Task: estimate the ωB97M-V//ωB97X-D3(BJ) result for the gas-phase dissociation SnMe3Ph⁺ → SnMe3⁺ + Ph (remark: not checked against measurements).
Answer: dissociation energy at 0 K 1.32 eV

Task: estimate the ωB97M-V//ωB97X-D3(BJ) result for the gas-phase dissociation Ag(PMe3)⁻ (in loosely held pieces) → Ag⁻ + PMe3 (remark: not checked against measurements).
Answer: dissociation energy at 0 K 0.25 eV

Q: What does ωB97M-V//ωB97X-D3(BJ) give for the SnH(OH)2⁺ + OH dissociation channel of isolated SnH(OH)3⁺ (remark: not checked against measurements)?
A: The dissociation energy at 0 K is 1.18 eV.

Q: What does ωB97M-V//ωB97X-D3(BJ) give for the gas-phase dissociation ZnMe(Me-amd)⁺ → ZnMe + Me-amd⁺ (rearranged) (Me-amd: N,N'-dimethylacetamidinato) (remark: not checked against measurements)?
A: The dissociation energy at 0 K is 4.52 eV.